## Sb2S3, free-standing 2D crystal, -0.8% uniaxial strain along a shortest lattice vector
PBE+D4 results
calculated band gap: 0.8 eV